PBE+D3(BJ) run on Ga2TeSe [Cm], freestanding sheet, 2-layer finished: cleavage energy E_cl = 0.34 J/m2
LAK run on GeSi3C3Sn [P3m1], neutral tin-on-germanium antisite defect (Sn_Ge), calculated in a cell of 32 atoms finished: average DOS within approximately ±0.4 eV of the Fermi level = 0.126 states/eV per atom
r2SCAN meta-GGA run on Ge3SiO8 [Pmmm] finished: a-axis length = 2.827 Å, length of lattice vector b = 6.147 Å, cell length c = 6.183 Å
rSCAN run on SrCaPCl [P4/mmm] (remark: doubtful: it includes the strain energy of another functional's geometry) finished: E_f = -1.82 eV/atom